Calculated properties

We ran DFT (LDA) on Ba2SrMg3O6 in C2 and found that its energy of mixing from BaMgO2 and SrMgO2 in the P3121 structure is 3.867 meV/atom.